rigid-ion Morse (force field) gives rutile tin dioxide [P4₂/mnm, tetragonal] (applied [100]–[001] shear of +0.75%) an E(ε) − E(0) of 0.264 meV atom⁻¹ and a shear component of the stress tensor of 0.941 GPa.
LDA gives GaAlN₂ [P3m1, trigonal] ([112̄0] axis strained by +2%, remaining dimensions unchanged) an E(ε) − E(0) of 4.601 meV atom⁻¹ and a uniaxial tensile stress (negative in compression) of 7.292 GPa.
CHGNet 0.3.0+D3(BJ) (machine-learned potential) gives Zr₂GeSiO₈ [P3, trigonal] (-0.75% [112̄0] uniaxial strain) an E(ε) − E(0) of 0.142 meV atom⁻¹ and a uniaxial tensile stress (negative in compression) of -0.242 GPa.
PET-OMat-S (machine-learned potential) predicts that TiNiSi₂ [P4/mmm, tetragonal] (+3% (001) biaxial strain, out-of-plane dimension fixed) has an E(ε) − E(0) of 21.64 meV atom⁻¹ and a mean in-plane stress σ∥ (positive = tensile) of 8.340 GPa.
Tersoff (force field) predicts that GeSi₅ [C2/m, monoclinic] (-2% [010] uniaxial strain) has an E(ε) − E(0) of 3.566 meV atom⁻¹ and a uniaxial tensile stress (negative in compression) of -2.771 GPa.
MACE-MPA-0 (machine-learned potential) gives Y4MnCuTi2O12 [P-1] (-1.5% biaxial strain in the (001) plane) an E(ε) − E(0) of 4.281 meV atom⁻¹ and a mean in-plane stress σ∥ (positive = tensile) of -3.867 GPa.
MACE-MPA-0 (machine-learned potential) gives monoclinic strontium zinc tungstate (+2% (001) biaxial strain, out-of-plane dimension fixed) an E(ε) − E(0) of 8.448 meV atom⁻¹ and a mean in-plane stress σ∥ (positive = tensile) of 4.853 GPa.
PBE predicts that Zn₈S₇Se [P3m1, trigonal] (+1.5% (0001) biaxial strain) has an E(ε) − E(0) of 3.512 meV atom⁻¹ and a mean in-plane stress σ∥ (positive = tensile) of 2.046 GPa.
rigid-ion Morse (force field) predicts that NiO (nickel oxide) [R3̄m, rhombohedral] (+1.2% [0001] uniaxial strain) has an E(ε) − E(0) of 1.208 meV atom⁻¹ and a uniaxial tensile stress (negative in compression) of 3.532 GPa.
MACE-MPA-0 (machine-learned potential) predicts that WMoN₂ [C2/m, monoclinic] (+1% [010] uniaxial strain) has an E(ε) − E(0) of 1.638 meV atom⁻¹ and a uniaxial tensile stress (negative in compression) of 5.228 GPa.
PET-OMat-S+D3(BJ) (machine-learned potential) gives WMoS₂Se₂ [P6̄m2, hexagonal] (+0.5% [11̄00] uniaxial strain) an E(ε) − E(0) of 0.272 meV atom⁻¹ and a uniaxial tensile stress (negative in compression) of 0.932 GPa.
r2SCAN predicts that LuSc₂N₃ [Immm, orthorhombic] (+0.8% [001] uniaxial strain) has an E(ε) − E(0) of 0.791 meV atom⁻¹ and a uniaxial tensile stress (negative in compression) of 3.028 GPa.